First-principles data

When ordered Sn0.25Si0.75S0.25Se1.75 (P1, #1) is calculated with r2SCAN+D3(BJ) (remark: doubtful: it includes the strain energy of another functional's geometry), the formation energy referenced to the C2 phases of Sn4SSe7 and Si4SSe7 is 0.936 meV atom⁻¹.